Simulation summary

* pyrite-type O2Pb, substitutional Ge impurity at the Pb site, doped with 12.5% germanium: HSE06 hybrid DFT calculated gap between filled and empty levels 0.195 eV, calculated widest gap near the Fermi level 0.204 eV; vs expt.: undoped O2Pb (β, P42/mnm): optical gap 1.7 eV
* tetragonal GaIn2P2Sb [I-4m2], substitutional Pb impurity at the In site, sublattice concentration 1/10: MS0 calculated gap between filled and empty levels 0.000 eV
* monoclinic MnSb4Se7 [C2/m], neutral interstitial Cu, 36-atom simulation cell: DFT-LDA (remark: not the ground state; doubtful: the moment doesn't fit the electron count, so bands are partly filled on this k-mesh) calculated gap between filled and empty levels 0.000 eV
* tetragonal Al2Ga3N2P3 [I-4m2], neutral native Ga interstitial, 50-atom simulation cell: DFT (PBEsol) calculated gap between filled and empty levels 0.000 eV
* rock salt SnTe [Fm-3m], substitutional Ta impurity at the Sn site, sublattice concentration 1/16: DFT (PBEsol) (remark: doubtful: the moment doesn't fit the electron count, so bands are partly filled on this k-mesh) calculated gap between filled and empty levels 0.000 eV
* Cs2AgAuTe2 [P-6m2], K substituting for Cs, 1 in 8: r2SCAN meta-GGA calculated gap between filled and empty levels 0.000 eV
* hexagonal AsGa3N2 [P6_3mc], neutral Ga vacancy (next to 3 N), 48-atom simulation cell: GAM calculated gap between filled and empty levels 0.000 eV
* rhombohedral Cu3Se3Y [R-3], substitutional Mg impurity at the Cu site, sublattice concentration 1/12: HSE06 hybrid DFT calculated gap between filled and empty levels 0.000 eV
* tetragonal InTe [I4/mcm], substitutional Al impurity at the In site (4-fold site), sublattice concentration 1/16: DFT (PBEsol) calculated gap between filled and empty levels 0.000 eV
* trigonal As2In6PSb3 [P3m1]: DFT (PBEsol) calculated gap between filled and empty levels 0.000 eV
* trigonal Cd2S3Se3Zn4 [P3m1], substitutional P impurity at the S site (site 1 of 3), sublattice concentration 1/12: DD-PBE0 calculated gap between filled and empty levels 0.000 eV
* Si5C3 [I-42m], neutral Si interstitial, 32-atom cell: HSE06 hybrid DFT calculated gap between filled and empty levels 0.000 eV
* hexagonal Mo3Ni2O8 [P6_3mc], neutral O vacancy (next to 3 Mo), 26-atom simulation cell: DFT (PBEsol) calculated gap between filled and empty levels 0.000 eV
* tetragonal Br2CdCl2Rb2 [I4/mmm], substitutional Se impurity at the Br site, sublattice concentration 1/10: HSE06 hybrid DFT calculated gap between filled and empty levels 1.621 eV, net spin moment of the cell 1 μB, largest spin moment on one atom 0.534 μB
* tetragonal PtS [P4_2/mmc], substitutional Mo impurity at the Pt site, sublattice concentration 1/16: DFT-LDA calculated gap between filled and empty levels 0.000 eV
* monoclinic AlAsIn3N3 [Pm], ε_biaxial = +2.4%, strain plane (100) in the ordered-cell basis: r2SCAN meta-GGA calculated gap between filled and empty levels 0.000 eV
* Ba6Ni5O15 [R32], Ag substituting for Ni (site 2 of 3), 1 in 5: HSE06 hybrid DFT calculated gap between filled and empty levels 1.780 eV, net spin moment of the cell 5 μB, largest spin moment on one atom 1.932 μB
* rhombohedral Al3As6In4P [R3m], substitutional Hg impurity at the In site (site 1 of 4), sublattice concentration 1/12: DFT (PBEsol) (remark: doubtful: it relaxed to a cell whose proportions differ from the given one's by over 8%) calculated gap between filled and empty levels 0.000 eV
* chalcopyrite As2GeZn [I-42d]: DFT (PBEsol) calculated gap between filled and empty levels 0.144 eV
* monoclinic Br3NbSe [P2/c], neutral Br vacancy (site 3 of 3), 40-atom simulation cell: HSEsol calculated gap between filled and empty levels 1.254 eV, net spin moment of the cell 1 μB, largest spin moment on one atom 0.849 μB
* monoclinic As6In8PSb [Cm], substitutional Pb impurity at the In site (site 8 of 8), sublattice concentration 1/16: DFT (PBEsol) calculated gap between filled and empty levels 0.000 eV
* Al3As2Sb [Pm], neutral Sb vacancy (site 1 of 2), 48-atom cell: r2SCANh calculated gap between filled and empty levels 0.810 eV, net spin moment of the cell 1 μB, largest spin moment on one atom 0.117 μB
* orthorhombic CdCsKSn [Amm2]: DFT (PBEsol) calculated gap between filled and empty levels 0.114 eV
* orthorhombic AsFeO4 [Pmn2_1]: vdW-DF2 (remark: not the ground state) calculated gap between filled and empty levels 0.092 eV